1. Hg4S3Se in Cm, no. 8: DFT (PBEsol) ΔHf -0.19 eV/atom